Calculated properties

[GGA-PBEsol] Ta₇Mo (#12): unit-cell parameter a = 6.524 Å, b lattice parameter = 13.12 Å, cell parameter along the c axis = 3.242 Å
[r²SCAN] Pt₇Ag₅ (#10): unit-cell parameter a = 6.304 Å, b lattice parameter = 4.002 Å, cell parameter along the c axis = 7.984 Å
[r²SCAN] BaRhAl₆ (#123), Si replacing Al (next to 5 Al), 1 in 24: unit-cell parameter a = 4.362 Å, cell parameter along the c axis = 8.525 Å, doped-site bond distance d_avg, averaged over the 5 nearest neighbours = 2.650 Å, volumetric strain based on volume per atom = -0.982 %
[r²SCAN] TaNb₂MoC₂ (#156), Sn replacing Ta, 1 in 4: unit-cell parameter a = 3.106 Å, cell parameter along the c axis = 9.876 Å, doped-site bond distance d_avg, averaged over the 3 nearest neighbours = 2.482 Å, volumetric strain based on volume per atom = 1.010 %
[r²SCAN+rVV10] HgGeTe (#156): unit-cell parameter a = 4.113 Å, cell parameter along the c axis = 5.534 Å
[r²SCAN] BaCuSn (P4/nmm), La substituting for Ba, 1 in 8: unit-cell parameter a = 4.731 Å, cell parameter along the c axis = 7.624 Å, doped-site bond distance d_avg, averaged over the 10 nearest neighbours = 3.358 Å, volumetric strain based on volume per atom = -1.618 %
[r²SCAN] Fe₂PtPdSi₂ (#99): unit-cell parameter a = 3.543 Å, cell parameter along the c axis = 6.232 Å
[r²SCAN] TaW₇ (#200), Mn replacing W (14-fold site), 7.14% Mn: unit-cell parameter a = 5.050 Å, doped-site bond distance d_avg, averaged over the 14 nearest neighbours = 2.921 Å, volumetric strain based on volume per atom = -1.796 %
[r²SCAN] TaMoAs4 (Cm), Zr substituting for Ta, 1 in 6: unit-cell parameter a = 9.255 Å, b lattice parameter = 3.394 Å, cell parameter along the c axis = 7.764 Å, doped-site bond distance d_avg, averaged over the 11 nearest neighbours = 2.890 Å, volumetric strain based on volume per atom = 0.889 %
[HSE] Sr₂ZrO₄ (#55): unit-cell parameter a = 6.036 Å, b lattice parameter = 10.26 Å, cell parameter along the c axis = 3.370 Å
[GGA-PBEsol] ZrMnFeP₂ (#119): unit-cell parameter a = 3.749 Å, cell parameter along the c axis = 9.026 Å
[r²SCAN] V₄GaSiN₂ (#187): unit-cell parameter a = 2.901 Å, cell parameter along the c axis = 12.39 Å
[r²SCAN] Nb2MoN3 (P-6m2), F substituting for N (site 2 of 3), 1 in 24: unit-cell parameter a = 2.954 Å, cell parameter along the c axis = 16.74 Å, doped-site bond distance d_avg, averaged over the 6 nearest neighbours = 2.307 Å, volumetric strain based on volume per atom = 0.903 %
[r²SCAN] ε-Fe2N-type W₂C, Mg replacing W, 1 in 18: unit-cell parameter a = 5.218 Å, cell parameter along the c axis = 4.770 Å, doped-site bond distance d_avg, averaged over the 3 nearest neighbours = 2.167 Å, volumetric strain based on volume per atom = 0.288 %
[r²SCAN] Y₃PtIn₅ (#157), Hg replacing In (9-fold site), 1 in 15: unit-cell parameter a = 7.475 Å, cell parameter along the c axis = 4.453 Å, doped-site bond distance d_avg, averaged over the 9 nearest neighbours = 3.066 Å, volumetric strain based on volume per atom = -0.407 %
[r²SCAN] Pb₃Sn₃SeTe₅ (#10): unit-cell parameter a = 7.844 Å, b lattice parameter = 4.519 Å, cell parameter along the c axis = 11.09 Å